compound & space group & system & theory & result \\
\hline
marcasite-type RuAs2 & Pnnm & +3% biaxial strain in the (001) plane, other dimensions held & SevenNet-l3i5+D3(BJ) (machine-learned potential) & energy relative to the unstrained structure 39.91 meV/atom; average of the two in-plane principal stresses (tension taken as positive) 11.79 GPa \\
rutile MgF2 & P42/mnm & +0.5% biaxial strain in the (001) plane & PET-MAD-S 1.6+D3(BJ) (machine-learned potential) & energy relative to the unstrained structure 0.347 meV/atom; average of the two in-plane principal stresses (tension taken as positive) 1.023 GPa \\
SnGeSi4O12 & C2 & +1% biaxial strain in the (001) plane & rigid-ion Morse (force field) & energy relative to the unstrained structure 0.684 meV/atom; average of the two in-plane principal stresses (tension taken as positive) 0.749 GPa \\
RuNiAl2 & P4/mmm & +3.6% uniaxial strain along [001], other dimensions held & PET-OMat-S (machine-learned potential) & energy relative to the unstrained structure 13.95 meV/atom; uniaxial normal stress (compression negative) 9.131 GPa \\
GeSiN2O & P2_1 & -1% uniaxial strain along [010] & GGA-PBEsol & energy relative to the unstrained structure 1.175 meV/atom; uniaxial normal stress (compression negative) -2.561 GPa \\
K2SnTe3 & Cmce & -2.25% biaxial strain in the (010) plane & GGA-PBE & energy relative to the unstrained structure 4.431 meV/atom; average of the two in-plane principal stresses (tension taken as positive) -0.803 GPa \\
In3GaTe2Se2 & - & two-dimensional crystal, +2% uniaxial strain in its plane, at right angles to a shortest lattice vector & PET-OMAD-S (machine-learned potential) & energy relative to the unstrained structure 1.858 meV/atom; 2D uniaxial stress σ (positive in tension) 0.825 N/m \\
tetragonal yttrium oxide chloride & - & -1.5% biaxial strain in the (001) plane & GGA-PBEsol & energy relative to the unstrained structure 3.246 meV/atom; average of the two in-plane principal stresses (tension taken as positive) -2.077 GPa \\
MnCoNi6 & P4/mmm & +1.6% biaxial strain in the (001) plane & MEAM (force field) & energy relative to the unstrained structure 3.811 meV/atom; average of the two in-plane principal stresses (tension taken as positive) 3.359 GPa \\
SiGe & Ama2 & +0.8% uniaxial strain along [100] & GFN1-xTB (tight binding) & energy relative to the unstrained structure 0.473 meV/atom; uniaxial normal stress (compression negative) 0.827 GPa \\
W6MoN7 & P-6m2 & +3% biaxial strain in the (11-20) plane, other dimensions held & CHGNet 0.3.0 (machine-learned potential) & energy relative to the unstrained structure 40.48 meV/atom; average of the two in-plane principal stresses (tension taken as positive) 16.87 GPa \\
MoReS2Te2 & Imm2 & +1.5% biaxial strain in the (001) plane & PET-OMAD-S (machine-learned potential) & energy relative to the unstrained structure 2.750 meV/atom; average of the two in-plane principal stresses (tension taken as positive) 1.279 GPa \\
Pt2GeSi & Pmc2_1 & +1.5% shear strain between [100] and [001] & PET-OMAD-S (machine-learned potential) & energy relative to the unstrained structure 0.514 meV/atom; τ_shear 0.721 GPa \\
Zr3Cu & Pm-3m & -1% uniaxial strain along [111] & PET-OMat-S (machine-learned potential) & energy relative to the unstrained structure 0.514 meV/atom; uniaxial normal stress (compression negative) -0.837 GPa \\
hafnium trisulphide & - & two-dimensional crystal, +0.8% biaxial strain in its plane & MACE-MPA-0+D3(BJ) (machine-learned potential) & energy relative to the unstrained structure 1.149 meV/atom; average in-plane stress (tensile positive) 1.002 N/m \\
GeSiC2 & R3m & +0.5% biaxial strain in the (11-20) plane & optB88-vdW & energy relative to the unstrained structure 0.836 meV/atom; average of the two in-plane principal stresses (tension taken as positive) 2.352 GPa \\